When Cu4Co4Pt2MnNi (I4/mmm) is calculated with HSE06, the E<sub>f</sub> is -0.17 eV atom⁻¹.

We ran SG4 on BaCaSe2 (P63/mmc) and found that its E<sub>f</sub> is -1.96 eV atom⁻¹.

We ran MS-B86bl on PbCrF6 (R-3) (remark: doubtful: it includes the strain energy of another functional's geometry) and found that its E<sub>f</sub> is -2.26 eV atom⁻¹.

We ran PBEsol on SrPdH6 (R-3m) and found that its E<sub>f</sub> is -0.33 eV atom⁻¹.

We ran HSE06 on silver tungsten sulfide (I-42m, tetragonal) (remark: doubtful: it includes the strain energy of another functional's geometry) and found that its E<sub>f</sub> is -0.34 eV atom⁻¹.

When ZrSi<sub>2</sub>O<sub>6</sub> (P-31m, trigonal) is calculated with WC (remark: doubtful: it includes the strain energy of another functional's geometry), the E<sub>f</sub> is -3.00 eV atom⁻¹.

We ran MACE-MPA-0 (machine-learned potential) on SnInNi<sub>6</sub> (P-6m2, hexagonal) and found that its E<sub>f</sub> is -0.13 eV atom⁻¹.

When Be2CdZnSe4 (P3m1) is calculated with PBEsol, the E<sub>f</sub> is -0.62 eV atom⁻¹.

When CdLi<sub>4</sub>N<sub>2</sub> (R-3m, rhombohedral) is calculated with SevenNet-0 (machine-learned potential), the E<sub>f</sub> is -0.28 eV atom⁻¹.

When Ni3Ag2AuIn6 (R-3) is calculated with PET-OMat-S (machine-learned potential), the E<sub>f</sub> is -0.07 eV atom⁻¹.

When MgPtPdAu (Pmmm) is calculated with HSE06, the E<sub>f</sub> is -0.62 eV atom⁻¹.

When SrLiZn2Ga (Imm2) is calculated with PBEsol, the E<sub>f</sub> is -0.19 eV atom⁻¹.